First-principles data

According to PBEsol on HSE06 geometries, zinc on a lattice site complexed with the sodium interstitial (Zn_Si–Na_i) in silicon (charge 0, spin 1/2, about Cs symmetry, nucleus: Na with 1 Zn at 2.50 Å and 9 Si at 2.54 to 2.83 Å, part of the defect, 2.77 Å from the atom with the most spin) (remark: probably depends on the cell's size) has a quadrupole coupling eQVzz/h of ²³Na of -1.37 MHz and a net spin on the atom (in its Voronoi cell) of 0.014 electrons.